{"compound": "Mg4HgS5", "space_group": "I4/m", "method": "r2SCAN meta-GGA", "mass of sulfur liberated in step 1 relative to initial sample mass [%]": 7.0}
{"compound": "CuHg2GaS4", "space_group": "I-42m, no. 121", "method": "r2SCAN meta-GGA", "mass of sulfur liberated in step 1 relative to initial sample mass [%]": 9.7}